Formula  Space group  Theory  Result
monoclinic MgSnSb  Cm  r²SCAN+rVV10  elastic tensor component C46 -3.3 GPa
monoclinic FeRh2Se4  C2/m  r²SCAN  elastic tensor component C46 3.7 GPa
monoclinic ordered ZnGa0.75Al0.25  C2/m  r²SCAN  elastic tensor component C44 25.5 GPa; elastic tensor component C55 22.8 GPa; elastic tensor component C66 38.9 GPa; elastic tensor component C15 -21.2 GPa; elastic tensor component C25 1.1 GPa; elastic tensor component C35 -11.6 GPa
tetragonal TbNiB4  I4/mmm  r²SCAN  elastic tensor component C11 404 GPa; elastic tensor component C12 112 GPa; elastic tensor component C13 64.1 GPa; elastic tensor component C33 498 GPa; elastic tensor component C44 130 GPa; elastic tensor component C66 152 GPa
ilmenite sodium metabismuthate  R-3  r²SCAN  elastic tensor component C11 166 GPa; elastic tensor component C12 83.2 GPa; elastic tensor component C13 27.1 GPa; elastic tensor component C33 76.7 GPa; elastic tensor component C44 21.0 GPa; elastic tensor component C14 4.1 GPa
orthorhombic TaVRhPt  Pmmm  r²SCAN  elastic tensor component C44 143 GPa; elastic tensor component C55 185 GPa; elastic tensor component C66 141 GPa
monoclinic Ba2Pd6GaSn  C2/m  r²SCAN  elastic tensor component C44 33.8 GPa; elastic tensor component C55 24.0 GPa; elastic tensor component C66 27.4 GPa; elastic tensor component C15 -7.4 GPa; elastic tensor component C25 -13.6 GPa; elastic tensor component C35 -9.1 GPa
orthorhombic ordered ScSb0.75P0.25  Cmmm  r²SCAN  elastic tensor component C11 135 GPa; elastic tensor component C12 29.4 GPa; elastic tensor component C13 66.8 GPa; elastic tensor component C22 171 GPa; elastic tensor component C23 30.2 GPa; elastic tensor component C33 131 GPa